Compound & Symmetry & Case & experimental value & Method & Remark & Result \\
\hline
monoclinic Al₅NAs₄ & Cm & neutral aluminum vacancy (VAl) (site 1 of 5), supercell size: 30 atoms & - & DD-r2SCANH & doubtful: the moment doesn't fit the electron count, so bands are partly filled on this k-mesh & computed maximum bandgap in the neighbourhood of the Fermi energy 0.455 eV; computed electronic gap between occupied and empty levels 0.000 eV; net spin magnetisation per cell 1.5 μ_B; maximum atom-resolved spin moment 0.356 μ_B \\
monoclinic lutetium vanadate (LuVO₄) & C2/c & substitutional tellurium on the vanadium site (Te_V), site fraction 1/4 & undoped LuVO4 (I41/amd): band gap = 3.8 eV (single crystal) & DFT (r2SCAN) & - & computed maximum bandgap in the neighbourhood of the Fermi energy 1.553 eV; computed electronic gap between occupied and empty levels 0.705 eV \\
CdZnSi2P4 & I-4 & Hg substituting for Zn, 1 in 5 & - & hybrid DFT (HSE06) & - & computed maximum bandgap in the neighbourhood of the Fermi energy 2.071 eV; computed electronic gap between occupied and empty levels 2.071 eV \\
rhombohedral SrAl₂As₂ & R3̄m & substitutional indium on the aluminum site (InAl), site fraction 1/14 & - & hybrid DFT (HSE06) & - & computed maximum bandgap in the neighbourhood of the Fermi energy 0.674 eV; computed electronic gap between occupied and empty levels 0.674 eV \\
In5Ga2P2As5 & Cm & - & - & revPBE0 & - & computed maximum bandgap in the neighbourhood of the Fermi energy 1.067 eV; computed electronic gap between occupied and empty levels 1.067 eV \\
orthorhombic KNaS & Pnma & substitutional bromine on the sulfur site (BrS), site fraction 1/8 & - & hybrid DFT (HSE06) & - & computed maximum bandgap in the neighbourhood of the Fermi energy 3.090 eV; computed electronic gap between occupied and empty levels 0.000 eV \\
orthorhombic beryllium silicon nitride & Pna2₁ & substitutional bismuth on the silicon site (BiSi), site fraction 1/16 & - & HSEsol & - & computed maximum bandgap in the neighbourhood of the Fermi energy 2.612 eV; computed electronic gap between occupied and empty levels 1.351 eV; net spin magnetisation per cell 1 μ_B; maximum atom-resolved spin moment 0.196 μ_B \\
double perovskite Ba₂YSbO₆ & - & substitutional titanium on the yttrium site (TiY), site fraction 1/4 & - & DFT (PBEsol) & doubtful & computed maximum bandgap in the neighbourhood of the Fermi energy 3.354 eV \\
orthorhombic CaAl₂Te₄ & Cccm & substitutional silicon on the aluminum site (SiAl), site fraction 1/12 & - & DFT (r2SCAN) & - & computed maximum bandgap in the neighbourhood of the Fermi energy 1.290 eV; computed electronic gap between occupied and empty levels 0.000 eV \\
hexagonal GST147 & P3̄m1 & substitutional magnesium on the antimony site (MgSb) (site 1 of 2), site fraction 1/16 & GeSb4Te7 (amorphous): optical gap = 0.5 eV (film, optical transmission) & rVV10 & - & computed maximum bandgap in the neighbourhood of the Fermi energy 0.237 eV; computed electronic gap between occupied and empty levels 0.000 eV \\
tetragonal ordered KLiS₀.₅Se₀.₅ & P4mm & substitutional arsenic on the sulfur site (AsS), site fraction 1/4 & - & AM05 & - & computed maximum bandgap in the neighbourhood of the Fermi energy 2.034 eV; computed electronic gap between occupied and empty levels 0.000 eV \\
tetragonal ordered AlP₀.₇₅As₀.₂₅ & I4̄2m & substitutional titanium on the aluminum site (TiAl), site fraction 1/16 & - & DSH & doubtful: the run may have ended in a false, metastable or unconverged electronic or spin state & computed maximum bandgap in the neighbourhood of the Fermi energy 0.956 eV; computed electronic gap between occupied and empty levels 0.000 eV \\
monoclinic Y₃Sc₂GaN₆ & Cm & neutral gallium-on-scandium antisite defect (GaSc) (site 1 of 2), supercell size: 36 atoms & - & hybrid DFT (HSE06) & - & computed maximum bandgap in the neighbourhood of the Fermi energy 1.898 eV; computed electronic gap between occupied and empty levels 1.898 eV \\
burnt lime (CaO) & - & substitutional tellurium on the calcium site (TeCa), site fraction 1/16 & undoped CaO (Fm-3m): band gap = 6.9 eV (direct, from optical data) & HISS & doubtful: the run may have ended in a false, metastable or unconverged electronic or spin state & computed maximum bandgap in the neighbourhood of the Fermi energy 2.108 eV; computed electronic gap between occupied and empty levels 2.108 eV; net spin magnetisation per cell 2 μ_B; maximum atom-resolved spin moment 0.565 μ_B \\
Mg3BN3 & P63/mmc & Ga substituting for B, 1 in 8 & - & DD-RSH-CAM & - & computed maximum bandgap in the neighbourhood of the Fermi energy 3.326 eV; computed electronic gap between occupied and empty levels 3.326 eV \\
Zn3S2Se & P3m1 & N substituting for S (site 1 of 2), 25% N & - & WC & doubtful: the moment doesn't fit the electron count, so bands are partly filled on this k-mesh & computed maximum bandgap in the neighbourhood of the Fermi energy 0.658 eV; computed electronic gap between occupied and empty levels 0.000 eV \\